[r2SCAN] Ta4Os (I4/m), (121) facet: surface energy σ = 2.85 J m⁻²
[PBEsol] Nb4CoSi (P4/mcc), (221) facet, without spin polarization: surface energy σ = 2.81 J m⁻²
[r2SCAN] Ca2GaSbO6 (P21/c), (11-1) surface: surface energy σ = 1.46 J m⁻²
[r2SCAN] BYF (C2/m), (021) facet: surface energy σ = 0.67 J m⁻²